DFT results

Compound; Space group; experiment; Functional; Result
Na2 O2 S1 Ti1; C2/c; -; DFT (r2SCAN); "electron effective mass at 19° from c* 1.4 m_0; electron effective mass along a direction 19° from [100] 5.8 m_0; electron mass parallel to the b-axis 7.0 m_0"
Mn2CrTaO6; R3; -; r2SCAN+U; "me* (∥ ab) 2.9 m_0; electron effective mass along [001] 1.5 m_0"
Li14 N6 O3 P2; P-3; -; DFT (r2SCAN); "me* (∥ ab) 0.68 m_0; electron effective mass along [001] 0.67 m_0"
silicon dioxide (SiO2); Cmcm; SiO2 (amorphous): electron mass = 0.5 m_e (film, tunnelling effective mass, thermally grown thin oxide, Fowler-Nordheim tunnelling); DFT (r2SCAN); "electron effective mass along [001] 0.61 m_0; electron mass parallel to the b-axis 0.65 m_0; me* along a 0.66 m_0"
PaMnH6; R-3m; -; DFT (r2SCAN); "me* (∥ ab) 4.5 m_0; electron effective mass along [001] 3.7 m_0"
rubidium iron sulfide Rb3Fe2S4; Pnma; -; r2SCAN+rVV10; "electron mass parallel to the b-axis 14 m_0; electron effective mass along [001] 43 m_0"
dipotassium oxalate (K2C2O4); Pbam; -; DFT (r2SCAN); "electron effective mass along [001] 1.1 m_0; me* along a 1.6 m_0; electron mass parallel to the b-axis 2.5 m_0"
thallous oxide (Tl2O); R-3m; -; r2SCAN+rVV10; "me* (∥ ab) 0.15 m_0; electron effective mass along [001] 0.27 m_0"